- a 6-atom Cu cluster on α-cristobalite SiO2(101) with 4.9 Cl per nm², lowest form found, unreacted with the surface: HSE06+D3(BJ)//r2SCAN+rVV10 (remark: the same calculation in r2SCAN+rVV10 missed its lab check; rests on an intact structure that is metastable against reacting with the surface) energy cost of dividing into two surface-bound clusters with 4 and 2 atoms 1.87 eV